DFT results

Q: What does SCAN give for Ni4GeSi3 (space group Amm2) (remark: doubtful: it includes the strain energy of another functional's geometry)?
A: The ΔHf is -0.39 eV atom⁻¹.

Task: estimate the MACE-MPA-0 (machine-learned potential) result for the (11-20) surface of θ-TaN (space group P-6m2) (8.8 Å film).
Answer: surface energy σ 2.68 J/m²